Computed values

formula & space group & functional & remark & N(E) within ~0.4 eV of E$_F$ [states/eV per atom] \\
\hline
Pd$_2$InF$_8$ & C2/m, No. 12 & DFT-PBEsol & - & 0.239 \\
Hf$_2$S & Cmcm, No. 63 & DFT-PBEsol & doubtful: the average over energy may be far from the value at the Fermi level itself, and can even change the other way & 0.470 \\